DFT results

- IrO2 (space group P42/mnm), B interstitial, most stable site, B next to 4 O: DFT-r2SCAN nearest B–O separation 1.50 Å, distance from B to the nearest ideal O lattice site 1.82 Å